First-principles data

| Formula | Case | Functional | Remark | dTS(H–C) of the bond formed in the reaction [angstrom] | dTS(Ru–H) of the bond formed in the reaction [angstrom] | Transition-state distance of the cleaved H-H bond [angstrom] | Smallest of the 5 scissile ruthenium–carbon bond distances at the transition state [angstrom] | Longest ruthenium–carbon distance in the transition state among the 5 such bonds broken in the reaction [angstrom] | Lower bound on the imaginary frequency of the transition state [cm-1] |
|---|---|---|---|---|---|---|---|---|---|
| methylated amorphous SiO2 (a model of SiOCH), with 2.8 Si-CH3 and 1.4 OH per nm², carrying the product of O-H* + RuCp2 → O-Ru(C5H5)* + CpH | reaction Ru(C5H5)* + H2 → RuH* + CpH, supercell area of 1.45 nm² | r2SCAN+rVV10 | its electronic state is in doubt; one patch of a glass that a learned potential made; the slab may have a lower form | 1.10 | 1.58 | 3.00 | 2.07 | 2.45 | 151 |